DFT results

According to r2SCAN meta-GGA, Rh5NbMg4 (#123) has a field gradient Vzz (Nb) of 3.75 ×10²¹ V/m², a field gradient's asymmetry (Nb) of 0.00, a quadrupole coupling size (Nb) of 29.0 MHz and a highest NQR line (Nb) of 4.84 MHz.

According to r²SCAN+U+rVV10, PdCuCl4 (#12) has a net magnetic moment of 0.00 μB per atom.

According to HSE06 hybrid DFT, CuAl2Se4O12 (#14) has a calculated least direct gap of 4.03 eV.

According to r²SCAN shifted to the HSE06 gap, ZnGeAsP (#24) has a calculated onset above band gap of 0.11 eV, an onset of direct absorption at 10 per μm of 2.47 eV, a direct absorption at 589 nm of 3.6 per μm and an efficiency of an ideal solar cell 0.5 μm thick by direct absorption of 25.3 %.

At the r2SCAN meta-GGA level, HfNb2Au6 (R-3m) shows a nearest neighbours (Nb–Nb) of 2.51 Å, a nearest neighbours (Au–Au) of 2.69 Å and a nearest neighbours (Hf–Nb) of 2.92 Å.

At the r2SCAN meta-GGA level, Al4ZrLa (#216) shows a field gradient Vzz (La) of 0.00 ×10²¹ V/m², a field gradient Vzz (Zr) of 0.00 ×10²¹ V/m², a field gradient Vzz (Al) of 0.97 ×10²¹ V/m², a field gradient's asymmetry (Al) of 0.00, a quadrupole coupling size (Al) of 3.44 MHz and a highest NQR line (Al) of 1.03 MHz.

According to r²SCAN+rVV10, RuLiCs2Br6 (#164) has a bulk over shear modulus of 2.08, a longitudinal sound speed of 2.48 km/s, a transverse sound speed of 1.34 km/s, a mean sound speed of 1.50 km/s, a Debye temperature of 143 K and a minimum lattice thermal conductivity of 0.30 W/(m K).

According to r2SCAN meta-GGA, Ga8Mg (#139) has a reflectance (450 nm) of 92 %, a reflectance (550 nm) of 92 %, a reflectance (633 nm) of 91 % and a reflectance (650 nm) of 91 %.

According to HSE06 hybrid DFT, NaYP2S6 (P-1) has a calculated least direct gap of 3.61 eV and a calculated band gap with spin-orbit coupling of 3.57 eV.

At the r2SCAN meta-GGA level, Sr4InAl3 (Pmm2) shows an electrons per atom (filled shells, In 5s) of 1.4, a band centre from the Fermi level (filled shells, In 5s) of -5.30 eV, an electrons per atom (filled shells, In 5p) of 3.0, a band centre from the Fermi level (filled shells, In 5p) of -1.33 eV, an electrons per atom (filled shells, Al 3p) of 2.9 and a band centre from the Fermi level (filled shells, Al 3p) of -1.33 eV.

According to r²SCAN+rVV10, C22H40N14S4 (#2) has a mean Bader basin volume (C) of 8.8 Å³, a mean Bader basin volume (H) of 5.1 Å³, a mean Bader basin volume (N) of 16.3 Å³ and a mean Bader basin volume (S) of 31.2 Å³.

According to r2SCAN meta-GGA, LaCu4Ga (Cmmm) has a bulk modulus of 106 GPa.

At the r2SCAN meta-GGA level, Au6Cu2Pd (#12) shows a permittivity at 633 nm (ε1) of -8.6 and a permittivity at 633 nm (ε2) of 12.

According to r2SCAN meta-GGA, Sr2AgTcO6 (P21/c) has a formation energy of -2.03 eV per atom.

At the r2SCAN meta-GGA level, Ce2H2TeSe (#164) shows a nearest neighbours (Ce–H) of 2.38 Å, a nearest neighbours (Ce–Se) of 3.09 Å and a nearest neighbours (H–Te) of 3.23 Å.

According to r2SCAN meta-GGA, PtAuZn2 (P4/mmm) has a shear modulus of 34.5 GPa, a Young's modulus of 96.4 GPa, a Poisson ratio of 0.40, a density of 14.5 g/cm³, a hydrostatic bulk modulus of 158 GPa and a universal anisotropy index of 1.0.

At the r2SCAN meta-GGA level, Pd4Mg2La3 (#12) shows a states at the Fermi level of 0.63 per eV per atom.

At the r²SCAN shifted to the HSE06 gap level, AuAgHF6 (#1) shows a refractive index at 589 nm (at 51° from b) of 1.68, a refractive index at 589 nm (at 44° from a) of 1.89 and a refractive index at 589 nm (at 46° from c) of 2.08.

At the r2SCAN meta-GGA level, BaPd2GeAs (I4/mmm) shows a resistivity times mean free path along worst axis of 44.4 ×10⁻¹⁶ Ω m².

According to r²SCAN+rVV10, SrAl2Po4 (Cccm) has a quadrupole coupling size (Al) of 0.451 MHz and a highest NQR line (Al) of 0.121 MHz.

According to r2SCAN meta-GGA, Sr2H2S (#164) has an energy above hull of 24 meV/atom, a cohesive energy of 3.60 eV/atom and a density of 3.28 g/cm³.

At the r2SCAN meta-GGA level, CuFe(NO)(CN)5 (I4mm) shows an electrons per atom (filled shells, O 2p) of 3.8, a band centre from the valence band top (filled shells, O 2p) of -7.68 eV, an electrons per atom (filled shells, N 2p) of 3.5 and a band centre from the valence band top (filled shells, N 2p) of -3.63 eV.

According to r2SCAN meta-GGA, AuNa3O2 (#136) has a mean Bader charge (Na) of 0.85 e, a mean Bader charge (Au) of 0.01 e and a mean Bader charge (O) of -1.29 e.

According to r²SCAN+rVV10, GaKRb2Sb2 (#72) has a distance to the next valence band of 0.00 eV.